Simulation summary

- the gas-phase abstraction Rh(EtCp)(CO)2 + OH → Rh(cyclo[C(CH2CH2)CHCHCHCH])(CO)2 + H2O: ωB97M-V//ωB97X-D3(BJ) (remark: this method missed its lab check on transition metals' reaction enthalpies) reaction enthalpy at 298 K -66.5 kJ/mol, Gibbs energy of reaction at 100 °C and 1 bar -72.1 kJ/mol, Gibbs energy of reaction at 200 °C and 1 bar -74.0 kJ/mol, Gibbs energy of reaction at 300 °C and 1 bar -75.9 kJ/mol, Gibbs energy of reaction at 400 °C and 1 bar -77.9 kJ/mol